Computed values

DFT-r2SCAN run on CaP4 (P2_1/c, monoclinic), (001)-oriented surface, outermost layer half a layer of P, subsurface P and P, from the bulk band edges finished: ionization potential (IP) = 5.26 eV
DFT-r2SCAN run on wurtzite-derived MoN4Zn3, (010)-oriented surface, outermost layer Zn2N2, subsurface ZnMoN, from the bulk band edges finished: ionization potential (IP) = 5.68 eV
r²SCAN+rVV10 run on AlBa2LaSe5 (Cmc2_1, orthorhombic), (100)-oriented surface, outermost layer AlBa2LaSe5, subsurface AlBa2LaSe5, from the bulk band edges finished: ionization potential (IP) = 4.98 eV
DFT-HSE06 run on layered perovskite lanthanum dititanate (P2_1, monoclinic), (001)-oriented surface, outermost layer O, subsurface O, La, O, O and La, from the bulk band edges finished: ionization potential (IP) = 7.53 eV